Calculated properties

TASK on r2SCAN geometries gives As-doped 4H-SiC (P6₃mc, 0.781% of C sites substituted, 3.8×10²⁰ cm⁻³) (periodic array of neutral dopants, site beside 4 Si (hexagonal), at the undoped r2SCAN lattice, site symmetry 3m, no spin-orbit coupling) (remark: not checked against measurements) a calculated host bandgap before doping of 2.955 eV.
r²SCAN gives vanadium (V, which isn't a vacancy) on Sn's site in rutile SnO2 in P42/mnm a Q_Bader(V), q = +1 of 2.43 e and a Q_Bader(V), q = 0 of 2.25 e.
r2SCAN + Landauer transport gives the C-decorated Σ13(431)/[-111] STGB in bcc-Mo (interstitial, 0.99 solute atoms per nm²) (remark: this method missed its lab check on pure metals' clean boundaries; may not be converged) a RA_doped − RA_clean of 0.007 fΩ m², an AR of 0.817 fΩ m², a mean electron reflection probability of 49.2 % and a Landauer G/A of 0.6022 ×10¹⁵ S/m².
r2SCAN + T-matrix and Boltzmann transport gives an O substitutional on As in zincblende GaAs in F-43m, No. 216 (charge +1, no free-carrier scattering, 1e20 defects/cm³) (remark: this method missed its lab check on dopants that give free carriers; the defect's scattering is probably a little low) a mean defect-induced phonon scattering rate at 0.5 THz of 0.090 ns⁻¹, a mean defect-induced phonon scattering rate at 1 THz of 2.0 ns⁻¹, a mean defect-induced phonon scattering rate at 1.5 THz of 22 ns⁻¹, a mean defect-induced phonon scattering rate at 2 THz of 50 ns⁻¹, a mean defect-induced phonon scattering rate at 3 THz of 75 ns⁻¹ and a mean defect-induced phonon scattering rate at 4 THz of 11 ns⁻¹.
scalar-relativistic PBE0 gives an isolated pair of neutral Al and Ir atoms (lowest electronic state found, relative to the separate atoms) (remark: not checked against measurements; lacks spin-orbit coupling, which matters here) a pair interaction energy at an interatomic distance of 1.5 Å of 8.922 eV, a pair interaction energy at an interatomic distance of 1.6 Å of 4.301 eV, a pair interaction energy at an interatomic distance of 1.8 Å of -1.033 eV and a pair interaction energy at an interatomic distance of 2 Å of -3.003 eV.
r2SCAN on HSE06 geometries predicts that N on the Al site in wurtzite AlN in P63mc, No. 186 (charge -3, spin 1/2, about C1 symmetry, nucleus: Al with 5 N at 1.83 to 2.17 Å, 1.97 Å from the atom with the most spin) has an e²qQ/h of ²⁷Al of -7.44 MHz and an integrated spin magnetization in the atom's Voronoi volume of -0.001 electrons.
ωB97M-V//ωB97X-D3(BJ) predicts that the gas-phase dissociation SnF2(NH2) → SnF2 + NH2 (remark: not checked against measurements) has a BDE(0 K) of 1.03 eV.
r²SCAN gives the B impurity at the Mo(110)/bcc-Ta(110) coincidence-site-lattice interface (one solute atom per 0.63 nm², matched at 9:8 surface cells, rotated by 19.5°, Ta strained by 1.1% and 1.1%) (remark: this method missed its lab check; an idealized interface, with no sites tried inside the Ta; an atom of the conductor has entered the other material) a Rice-Wang ΔW_sep per solute, solute retained on the cleaved Mo surface (< 0 embrittling) of -0.67 eV and a Δ(2γ_int), solute on the Mo fracture surface of -0.17 J/m2.
LDA gives monoclinic ZrO2, space group P21/c, doped with scandium (6.25% of cation sites) and containing 1.56% compensating oxygen vacancies (clamped to the polar phase's (001) plane at 0% biaxial strain, in its own lowest orientation, one quasi-random Zr30Sc2O63 cell) (remark: not checked against measurements) a short lattice constant of the pseudocubic cell of 5.015 angstrom, a pseudocubic lattice parameter bpc, with apc ≤ bpc ≤ cpc of 5.201 angstrom and a largest pseudocubic lattice parameter of 5.241 angstrom.
ωB97M-V/SMD//B3LYP-D4 gives the first intermediate in the aqueous cleavage of the Si-Si bond of SiH2(OH)-SiH2OH (a cluster model of silicon) by HF (3 further explicit waters, etchant at 1 mol/L, associative path; at this point: adduct) a Si(central)–Si(leaving) Wiberg index of 0.92, a central Si atomic charge (IAO) of 0.92 e, a charge of the departing Si atom in the intrinsic atomic orbital basis of 0.75 e and a Si-F WBO (newly formed bond) of 0.32.
PBEsol on r2SCAN geometries gives vacancy-mediated migration of Ru in MoSi2 in I4/mmm, No. 139 (on Mo's site, paired with a vacancy of Mo) (remark: not checked against measurements; may not be converged with the cell's size) an Eb(solute–vacancy), with Eb > 0 for attraction of 0.23 eV.
r2SCAN+rVV10 predicts that the reaction Ge2H5* → GeH* + GeH4(g) (elimination from an adsorbed fragment; the group's GeH3 leaves with one of its own H atoms) at two bonded surface atoms (Si-Ge2H5 and Si-H) on otherwise H-saturated Si(110) (1.25 nm² cell) has a ΔE_ZPE of activation of -0.07 eV and a zero-point vibrational contribution to the energy of reaction to the separated products of -0.07 eV.
r²SCAN predicts that an H atom (of a hydroxyl; nearest O at 0.980 and 1.79 Å; its O has In at 2.15 Å (which has 5 O), In at 2.22 Å (7 O)) at interstitial H (charge -1; as a hydroxyl; nearest metals Zn at 2.4 Å, In at 2.7 Å, In at 2.8 Å, Ga at 2.9 Å and In at 3.1 Å) in amorphous In-Ga-Zn oxide (In:Ga:Zn = 2:2:1) (remark: such values missed their lab check, which had only other elements; a learned potential made the glass; metals trap two of the electrons, and in HSE06 such forms are almost never as stable as charge +1) has a C_Q(²H) of 0.242 MHz and a ηQ of 0.04.
CCSD(T)//ωB97X-D3(BJ) gives the gas-phase ion-pair formation e⁻ + SiH3CH2SiH2Me → SiH3CHSiH2CH3⁺ (rearranged) + H⁻ + e⁻ (parent molecule: 1,3-disilabutane) (remark: not checked against measurements) a thermodynamic threshold energy at 0 K of 9.50 eV.
PBE0-D3(BJ)//ωB97X-D3(BJ) gives the gas-phase dissociative ionization e⁻ + TiEtCl3 → TiEtCl2⁺ + Cl + 2 e⁻ (remark: not checked against measurements) a thermodynamic threshold energy at 0 K of 11.77 eV.
DD-r2SCAN predicts that Fe on a lattice site in Ge-I (net spin 5 μB at charge -1 and 4 μB at charge -2) (remark: such values missed their lab check) has a FWHM at 0 K of the luminescence from hole capture by a centre of charge -2 of 0.07 eV.
optB88-vdW//rev-vdW-DF2 gives the reaction Sc(acac)3(g) + 6 Al(C2H5)3(g) → Al3Sc(s) + 3 Al(C2H5)2(acac)(g) + 12 C2H4(g) + 6 H2(g) (acac: acetylacetonate) (remark: this method missed its lab check, putting depositions too far uphill) a reaction energy from total electronic energies of 8.75 eV, a Gibbs free energy of reaction at 200 °C and 1 bar partial pressure of each gas of -1.16 eV, a Gibbs free energy of reaction at 300 °C and 1 bar partial pressure of each gas of -2.88 eV and a Gibbs free energy of reaction at 400 °C and 1 bar partial pressure of each gas of -4.59 eV.
RPBE//rev-vdW-DF2 predicts that the reaction CO2* → CO* + O* on Ru(10-15) precovered with 8.9 O per nm² (1.35 nm² cell) (remark: the layer rearranges into a higher form than its reference, and a lower one may exist; the barrier may be too high, as the path starts above the reactants' lowest state; the search may have missed a lower arrangement of the layer) has an activation energy of the reverse reaction from the separately adsorbed products of 0.71 eV.
r2SCAN+rVV10 gives the reaction GaCl3(g) + NH2* → NH(GaCl2)* + HCl(g) (exchange with a surface group; the two bonds swap partners) at a surface Ga atom on otherwise H-covered GaN(0001) (H on three top atoms in four, a neighbouring Ga bears H, 1.05 nm² cell) (remark: the surface rearranged as it relaxed) a net charge of the reacting N atom from Bader analysis of the transition state of -1.39 e, a net charge of the reacting H atom from Bader analysis of the transition state of 0.45 e, a net charge of the reacting Ga atom from Bader analysis of the transition state of 1.61 e and a net charge of the reacting Cl atom from Bader analysis of the transition state of -0.62 e.
optB88-vdW//r2SCAN+rVV10 predicts that the reaction MoOCl4* + H2 → MoHCl4(OH)* on a-Ta2O5 (4.7 OH nm⁻²) with coadsorbed MoCl4* + Cl* from MoCl5 (one surface O abstracted by Mo in the relaxed structure) (1.27 nm² cell) (remark: not checked against measurements; a higher saddle may lie on the way; one patch of a glass that a learned potential made; the precursor's own reaction is doubtful; the reference surface relaxed to a lower form; the slab has a lower form) has an activation barrier from the adsorbed state of 1.98 eV and an apparent barrier (transition state vs. separated reactants) of 1.84 eV.
ωB97M-V//ωB97X-D3(BJ) gives the gas-phase ion-pair formation e⁻ + Sn(dmamp) → Sn⁻ + dmamp⁺ (rearranged) + e⁻ (dmamp: 1-dimethylamino-2-methyl-2-propoxo) (remark: not checked against measurements) a thermodynamic threshold energy at 0 K of 7.26 eV.
HSE06 ΔSCF gives a Si atom (bonded to 3 O at 1.62 to 1.64 Å and 1 C at 1.80 Å; bonded to the added C; 2.7 Å into the amorphous SiO2 from the interface) at interstitial C (charge -1; spin moment 1 μB; 4.5 Å into the amorphous SiO2 from the interface) in a stack of SiO2 on a 4H-SiC(11-20) substrate (remark: atoms' shifts narrowly missed their lab check; one small model of the interface; the mean of any spin-split line; the frozen core made Si's shifts 12% too large in test molecules) a Si 2p CLS vs. the same atom with the defect absent of -1.72 eV.
r²SCAN gives a Ga atom (bonded to 5 O; 2.40 Å from the defect) at interstitial H (charge -1; as a hydroxyl; nearest metals Zn at 2.4 Å, Ga at 2.4 Å, Ga at 2.9 Å, Ga at 3.1 Å and Ga at 3.6 Å) in amorphous Ga-Zn-O with Ga:Zn = 5:1 (remark: not checked against measurements; a learned potential made the glass; metals trap two of the electrons, and in HSE06 such forms are almost never as stable as charge +1; includes a lasting rearrangement of the glass; without the cell's charged background, about 0.2 eV higher per unit of positive charge; with the core hole its sign may differ) a Ga 1s binding energy shift in the initial-state approximation, relative to the Ga mean in the pristine film of -0.04 eV and a Ga 1s binding energy shift without final-state effects, relative to the same atom in the absence of the defect of 0.27 eV.
harmonic transition-state theory on RPBE//rev-vdW-DF2 gives the reaction RuCl(CO)2* → RuCl(CO)* + CO* on Al-terminated RuAl(100) a log10 of the forward rate coefficient in s⁻¹ at 200 °C of -7.9, a log10 of the forward rate coefficient in s⁻¹ at 300 °C of -4.5, a log10 of the forward rate coefficient in s⁻¹ at 400 °C of -2.1 and a log10 kb (s⁻¹ per site, unit coverages) at 300 °C of 4.6.